Calculated properties

Task: estimate the vdW-DF2 result for the neutral sulfur vacancy (V_S) in In2S4Te in I4/m (supercell size: 28 atoms, reference: pure elements) (remark: doubtful: it includes the strain energy of another functional's geometry).
Answer: ΔEf 1.53 eV

Task: estimate the PET-OMat-S (machine-learned potential) result for a magnesium-on-zinc substitution (Mg_Zn) (site 2 of 3) in AgAl3Y2Zn4 in C222 (site fraction 1/12).
Answer: substitutional energy 0.60 eV